DFT results

At the transition-state theory on r²SCAN+rVV10 level, the reaction (O)2SiH(NMe2)* + H2O → (O)2SiH(OH)* + HNMe2 (co-reactant's ligand exchange; following O-H* + SiH(NMe2)3 → O-SiH(NMe2)2* + HNMe2 and then O-H* + O-SiH(NMe2)2* → (O)2SiH(NMe2)* + HNMe2; the grafted Si is bonded to two O of the surface) on OH-covered a-SiO2 with 4.1 OH sites per nm² (simulation box cross-sectional area: 1.45 nm2) (remark: this method missed its lab check on barriers; one patch of a glass that a learned potential made) shows a log10 of the reaction rate per free site (s⁻¹) from the gas phase at 1 Torr and 100 °C of -0.2, a log10 of the reaction rate per free site (s⁻¹) from the gas phase at 1 Torr and 200 °C of 0.1, a log10 of the reaction rate per free site (s⁻¹) from the gas phase at 1 Torr and 300 °C of 0.3, a log10 of the reaction rate per free site (s⁻¹) from the gas phase at 1 Torr and 400 °C of 0.5, a log10 of the rate constant (s⁻¹) for reaction from the adsorbed state at 100 °C of 3.6 and a log10 of the rate constant (s⁻¹) for reaction from the adsorbed state at 200 °C of 5.3.